DFT results

Calculations on substitutional I on the Se site (I_Se) (site 6 of 8) in Se8 Sn2 Ti1 V1 (space group P1, #1) (1 in 16) with MACE-MPA-0 (machine-learned potential) (remark: doubtful: it includes the strain energy of another functional's geometry) yield a ΔE_sub of -0.44 eV.

With PET-OMAD-S (machine-learned potential), we obtain for Al2 Ga1 Mg2 (space group P2/m, #10) a formation energy of -0.03 eV atom⁻¹.

Calculations on C4 Fe1 Lu1 Mn3 Sc1 (space group C2, #5) with HSE06 yield a calculated band gap of 0.00 eV.

Calculations on Au1 Cu2 Zn1 (space group Pmmm, #47) with r2SCAN yield a V/N of 13.5 Å³ per atom.

Calculations on the (11-20) surface of Y2Cu2GeSn (space group P3m1) (6.5 Å film) with LDA (remark: doubtful: it includes the strain energy of another functional's geometry) yield a γ_surf of 1.76 J m⁻².

With LDA, we obtain for a neutral vacancy on the Co sublattice (VCo) (4-fold site) in Co7 Ge6 Zr4 (space group Im3̄m, #229) (34-atom cell) an average DOS within approximately ±0.4 eV of the Fermi level of 0.609 states/eV per atom.

With HSE06, we obtain for a (110)-oriented Pt3 Si4 Zr2 surface (space group Cmce, #64) (10.1 Å film) an E_vac − EF of 4.57 eV.

With r2SCAN, we obtain for As4 Pd1 Pt1 (space group P2₁/c, #14) a formation energy of -0.48 eV atom⁻¹.

With r2SCAN, we obtain for the (100) surface of LaSc2Al2 (space group P4/mbm) (12.8 Å film) a mean NN distance of 2.970 Å, an extent of the slab's atomic coordinates along the surface normal of 11.34 Å and a shortest interatomic distance d_min of 2.910 Å.

Calculations on a (100)-oriented Au1 Ba1 Mg2 Pt1 surface (space group I4mm, #107) (6.6 Å film) with vdW-DF3-opt1 (remark: doubtful) yield an E_vac − EF of 3.51 eV.

Calculations on substitutional O on the F site (OF) in F6 Li1 Nb1 (space group R3̄, #148) (16.7% O) with PBE0@PBE yield a calculated gap between the highest occupied and lowest unoccupied levels of 3.666 eV, a total spin magnetic moment of the cell of 1 μB and a maximum atom-resolved spin moment of 0.515 μB.

With r2SCAN+D3(BJ), we obtain for a neutral vacancy on the Cd sublattice (VCd) (site 1 of 4) in ordered Cd₀.₈Zn₀.₂Te (space group Cm, #8) (30-atom cell, from the pure elements) (remark: doubtful) a defect formation energy of 2.77 eV.